Simulation summary

At the r²SCAN level, Hg solute atom in the Σ7 (321)/[$\bar{1}$11] symmetric tilt GB in face-centred cubic Al (substituting for Al 2.1 Å from the boundary plane, one solute atom per 1.19 nm²) (remark: this method missed its lab check) shows a dopant or impurity segregation energy, bulk Al substitutional site as zero (negative if trapped) of -0.30 eV.